DFT results

Task: estimate the one-shot HSE06 on r2SCAN+rVV10 orbitals and geometries result for a polar o-phase (Pca21) ZrO₂ (100) film with 6 layers of metal ions and vacuum on both sides (polar axis c, 1×2 cell, bare, doped with 1 Sr for Zr and 1 O vacancy per 51 Å² cell, dopants in the outermost cation layer) (remark: the same calculation in r2SCAN+rVV10 missed its lab check; the doped film is only metastable with the dopants in the middle).
Answer: segregation energy from the film's middle (negative if favorable) -1.865 eV per Sr

Q: What does one-shot HSE06 on r2SCAN+rVV10 orbitals and geometries give for a freestanding (-111)-oriented monoclinic Hf₀.₅Zr₀.₅O₂ (P21/c) thin film with a thickness of 6 cation layers (Hf and Zr in alternate planes, bare, doped with 1 Sr for Hf and 1 O vacancy per 44 Å² cell, dopants in the second cation layer) (remark: the same calculation in r2SCAN+rVV10 missed its lab check; includes a move of the O vacancy to the surface)?
A: The segregation energy from the film's middle (negative if favorable) is -0.688 eV per Sr.